Computed values

The C interstitial in rock-salt InP was studied in r2SCAN (remark: sensitive to the k-mesh), where its interstitial carbon binding energy equals -1.76 eV.

Within r2SCAN, DyPt3Si2(101) in Imma, #74 is found to have an E_vac − EF of 4.3 eV.

Within r2SCAN, CrV15Si8O56 in P1 (remark: the magnetic order is undecided) is found to have a site magnetic moment (max.) of 0.71 Bohr magnetons, a magnetization of 0.01 T and a min(E_non-FM) − EFM of 0.0 meV per magnetic atom.

Within r2SCAN, Ca8La in I4/mmm, #139 is found to have a mean atomic volume of 43 A^3/atom.

The Be interstitial in LaBiO3 in R3c, #161 was studied in r2SCAN, against HSE06's band edges, where its donor energy level below the bottom of the conduction band equals 1.69 eV, its EA − EV equals 3.09 eV and its deepest defect transition level, from the nearer of the VBM and CBM equals 1.96 eV.

Ti16Sn3MoO40 in P1, #1 was studied in r2SCAN, where its site magnetic moment (max.) equals 0.93 Bohr magnetons, its magnetization equals 0.00 T and its min(E_non-FM) − EFM equals -12 meV per magnetic atom.

Within r2SCAN, GdNiSi2 in Cmcm, #63 is found to have a site magnetic moment (max.) of 7.08 Bohr magnetons, a magnetization of 0.00 T, a spin polarization ratio at the Fermi energy (absolute value) of 0.00 % and a min(E_non-FM) − EFM of -7 meV per magnetic atom.

Within r2SCAN, of the electrons alone, at long wavelengths, Zr3SiO8 in I-42m, #121 is found to have a birefringence of 0.069 and a refractive index of 2.149.

Within r2SCAN, a neutral N vacancy in Nb3N2 in Immm is found to have a vacancy-induced change in total magnetic moment of 0.00 Bohr magnetons.

Within G0W0 with spin-orbit coupling, ordered Mg0.5Hg0.5Se in Pmn21, #31 is found to have a theoretical energy gap of 1.5 eV.

Within r2SCAN, Ba3O in Cmme, #67 (remark: the magnetic order is undecided) is found to have a site magnetic moment (max.) of 0.13 Bohr magnetons, a magnetization of 0.02 T and a spin polarization ratio at the Fermi energy (absolute value) of 41 %.

ordered Sn0.9375Si0.0625H4 in P1, #1 was studied in HSE06, where its theoretical energy gap equals 6.2 eV.